Simulation summary

Calculations on CuAgO2 [C2/m] with HSEsol+SOC (remark: doubtful: it includes the strain energy of another functional's geometry) yield a ΔE relative to Pmmm of -65.28 meV per atom.